First-principles data

1. WS₂ (tungsten disulfide), struck W lattice atom, 2H, PKA with 6 S neighbours, 150 atoms, T = 0 K, r2SCAN+rVV10 lattice, direction [-1 0.5 0.5 0.29], 24° from the closest bond vector, passing 1.0 Å from the S atom 2.2 Å ahead, one run with E_PKA = 20.6 eV: r²SCAN molecular dynamics kinetic energy of the primary knock-on atom at 92.96 fs 2.50 eV, kinetic energy of the primary knock-on atom at 141.52 fs 0.82 eV, kinetic energy of the primary knock-on atom at 210.48 fs 0.55 eV, kinetic energy of the primary knock-on atom at 313.69 fs 0.08 eV, kinetic energy of the primary knock-on atom at 472.55 fs 0.04 eV, kinetic energy of the primary knock-on atom at 706.11 fs 0.18 eV